Formula	Symmetry	System	Theory	Remark	Result
MoN (molybdenum nitride)	Pnma	He at a vacancy trap on the N sublattice, He coordinated by 4 Mo and 3 N	r²SCAN	-	Bader charge of He -0.12 e; Bader volume of He 3.8 Å³
added helium atom in amorphous Ta4N5	-	in one cell, at the most stable site, with nearby atoms N 2.29, N 2.32, N 2.42, N 2.46, N 2.48, N 2.49, Ta 2.63, Ta 2.67, Ta 2.79, Ta 2.81, Ta 3.10, Ta 3.23, Ta 3.23 Å away	r²SCAN	a learned potential made the glass	Bader charge of He -0.06 e; rough partial volume of He 2.0 Å³; largest displacement of a host atom (one of N) 0.08 Å
added helium atom in amorphous Ti37Al27C36	-	in one cell, at the most stable site, with nearby atoms Ti 1.99, C 2.57, C 2.63 Å away	r²SCAN	a most stable site has a host atom moved to another place, and a lower one may have been missed; a learned potential made the glass	Bader charge of He -0.10 e; rough partial volume of He 7.3 Å³; largest displacement of a host atom (one of Al) 3.27 Å
glassy MgAl2O4	-	one He atom, at rest in the lowest-energy site of one cell, centered 2.5 Å from the nearest atom of the pristine glass, shortest contact He–Mg 2.51 Å	r2SCAN+rVV10	a learned potential made the glass	Bader charge of He -0.03 e; largest displacement of an atom of the glass 0.02 Å; strain energy of the glass 0.00 eV
silicon-rich amorphous SiN:H containing 13 at.% hydrogen (modeled as Si52N56H16)	-	one He atom, at one cell's bottleneck, in a ring of 6 Si and 6 N atoms, centred 1.89 Å from the nearest atom of the undisturbed glass, closest contact He to N 2.14 Å, at the transition state	r2SCAN+rVV10	the glass is a bond-switching model	Bader charge of He -0.06 e; largest displacement of an atom of the glass 0.26 Å; strain energy of the glass 0.20 eV
added helium atom in amorphous WN	-	in one cell, at the highest saddle of the easiest endless path, with nearby atoms W 1.90, W 2.03, N 2.11, N 2.17 Å away	r²SCAN	a learned potential made the glass	Bader charge of He -0.11 e; rough partial volume of He 11.6 Å³; largest displacement of a host atom (one of W) 0.51 Å
RhSi (rhodium silicide)	Pnma	He_i defect, lowest-energy site, He coordinated by 4 Si and 5 Rh	r²SCAN	-	Bader charge of He -0.15 e; Bader volume of He 3.6 Å³
glassy Hf2Si2O5N2	-	one He atom, at one cell's bottleneck, in a ring of 2 Hf, 2 Si, 1 N and 3 O atoms, centred 1.87 Å from the nearest atom of the undisturbed glass, closest contact He to O 2.06 Å, at the transition state	r2SCAN+rVV10	a learned potential made the glass	Bader charge of He -0.05 e; largest displacement of an atom of the glass 0.22 Å; strain energy of the glass 0.23 eV
glassy Na2Si2O5	-	one He atom, at rest in the lowest-energy site of one cell, centered 2.71 Å from the nearest atom of the pristine glass, shortest contact He–Na 2.72 Å	r2SCAN+rVV10	a learned potential made the glass	Bader charge of He -0.02 e; largest displacement of an atom of the glass 0.01 Å; strain energy of the glass 0.00 eV
added helium atom in amorphous MoN	-	in one cell, at the most stable site, with nearby atoms N 2.21, N 2.28, N 2.30, N 2.36, N 2.41, N 2.46, Mo 2.60, Mo 2.65, Mo 2.74, Mo 2.79, Mo 2.82, Mo 2.85, Mo 3.04 Å away	r²SCAN	a learned potential made the glass	Bader charge of He -0.06 e; rough partial volume of He 2.2 Å³; largest displacement of a host atom (one of N) 0.20 Å
added helium atom in amorphous WSi2	-	in one cell, at the most stable site, with nearby atoms Si 2.41, Si 2.53, Si 2.55, Si 2.69, Si 2.70, Si 2.71, W 2.95, W 3.05, W 3.32, W 3.44, W 3.50 Å away	r²SCAN	a most stable site has a host atom moved to another place, and a lower one may have been missed; a learned potential made the glass	Bader charge of He -0.09 e; rough partial volume of He 6.5 Å³; largest displacement of a host atom (one of W) 3.20 Å
AuAl2	Fm-3m	interstitial He, most stable site, He next to 8 Al and 6 Au	r²SCAN	-	Bader charge of He -0.11 e; Bader volume of He 5.6 Å³